{"compound": "CuNCO", "space_group": "Cmcm", "method": "r2SCAN+D3(BJ)", "calculated bandgap energy [eV]": 1.85}
{"compound": "Ta2NbGe6", "space_group": "C222", "method": "r2SCAN", "atomic volume [Å³/atom]": 16.1}
{"compound": "α-Sn", "space_group": "Fd-3m", "system": "+1.6% uniaxial strain along [001], other dimensions held", "method": "WC", "density of electronic states g(E) within roughly 0.2 eV on either side of the Fermi level [states/eV per atom]": 0.090}
{"compound": "Ta2NbAsP2", "space_group": "Amm2", "system": "ε_[001] = -2%, uniaxial", "method": "PBEsol", "atomic volume [Å³/atom]": 15.9}
{"compound": "RuCu4", "space_group": "R-3m", "method": "r2SCAN", "E_form [eV/atom]": 0.14}
{"compound": "Ca2PtAu", "space_group": "Amm2", "method": "r2SCAN", "unit-cell parameter a [angstrom]": 4.415, "unit cell dimension b [angstrom]": 4.008, "lattice constant c [angstrom]": 10.82, "D_calc [g/cm³]": 8.192, "mean NN distance [angstrom]": 2.912}
{"compound": "CoCu2SiSe4", "space_group": "I-42m", "method": "HISS", "remark": "not the ground state", "largest local spin magnetic moment μ_spin [μ_B]": 2.658}
{"compound": "Rb2YScSeS3", "space_group": "Pm", "method": "LDA", "atomic volume [Å³/atom]": 24.9}
{"compound": "AlGaB2Sb3As", "space_group": "Pm", "method": "HSE06", "calculated bandgap energy [eV]": 0.55}
{"compound": "FrAgCuPo2", "space_group": "I-4m2", "method": "PET-MAD-S 1.6 (machine-learned potential)", "remark": "doubtful: it relaxed to a cell whose proportions differ from the given one's by over 8%; without LO-TO splitting", "ω_max(Γ) [cm⁻¹]": 138}
{"compound": "Ca2LaTaO6", "space_group": "R-3", "system": "-0.8% biaxial strain in the (0001) plane", "method": "MACE-MPA-0 (machine-learned potential)", "strain energy [meV/atom]": 1.649, "average in-plane stress (σxx + σyy)/2 (tensile > 0) [GPa]": -2.256}
{"compound": "Zn4SeS2Te", "space_group": "Cm", "system": "+2.4% uniaxial strain along [100]", "method": "Stillinger-Weber (force field)", "remark": "without LO-TO splitting", "ω_max(Γ) [cm⁻¹]": 428}